According to HSE06, interstitial H near the orthorhombic Hf₀.₅Zr₀.₅O₂(100)/amorphous Al₂O₃ interface (0.2 Å inside o-Hf₀.₅Zr₀.₅O₂ from interface #2, 1 O neighbours at charge +1, 1 Al neighbours at charge -1) (remark: one site in one model; a metastable level; the H stays a proton, with its electrons on the stack's own atoms; this method missed its lab check; includes rebonding) has a vertical level above valence band of orthorhombic Hf0.5Zr0.5O2 (charge 0 to +1) of 3.34 eV, a relaxation energy after the vertical transition (charge 0 to +1) of 1.71 eV and a mass-weighted displacement ΔQ between the charge states (+1/0) of 8.9 amu^½ Å.